hydroxylated monoclinic HfO2(-111), with 2.3 terminal OH and 2.3 bridging OH per nm², F atom (bonded to Xe, and to Hf of the surface) of intact adsorbed XeF2, coverage 0.76 per nm² by HSE06 ΔSCF on r2SCAN+rVV10 geometries (remark: its lab check passed, but had no case like this; at best metastable, as a reacted form is lower; less sure, as electrons probably drifted into a level that the hole pulls down) → binding energy Eb of the fluorine 1s level with respect to the vacuum level of the surface without adsorbates (calibrated to one measured line) 690.59 eV
Si3N4(0001) (β phase, NH2: 6.0 nm⁻², NH: 6.0 nm⁻²), F atom (bonded to Si of the surface; accepting an H bond from N) of reacted MoF6 (split into F5H2MoN (with NH2 from the slab, with no bond to the surface) and F (on Si)), coverage 0.67 per nm² by HSE06 ΔSCF on r2SCAN+rVV10 geometries (remark: its lab check passed, but had no case like this; other products may be lower) → binding energy Eb of the fluorine 1s level with respect to the vacuum level of the surface without adsorbates (calibrated to one measured line) 689.64 eV
H–Si(111) (one Si–H bond per top-layer atom), F atom (in ClF, which has no bond to the surface; bonded to Cl) of reacted ClF3 (split into ClF (with no bond to the surface) and 2 × F (on Si)), coverage 0.87 per nm² by PBEsol ΔSCF on r2SCAN+rVV10 geometries (remark: other products may be lower; less sure, as electrons probably drifted into a level that the hole pulls down; a charge-transfer final state, so the main line may lie higher) → binding energy Eb of the fluorine 1s level with respect to the vacuum level of the surface without adsorbates (calibrated to one measured line) 689.52 eV
Ru(0001), with a full layer of H in fcc hollows, F atom (in C2H2F3O2; bonded to C; one of 3 alike) of reacted CF3COOH (turned into C2H2F3O2 (with H from the slab, on Ru)), coverage 0.99 per nm² by RPBE ΔSCF on r2SCAN+rVV10 geometries (remark: its lab check passed, but had no case like this; other products may be lower) → F 1s core-level binding energy (CLBE, Fermi-level reference, aligned to one measured peak) 687.69 eV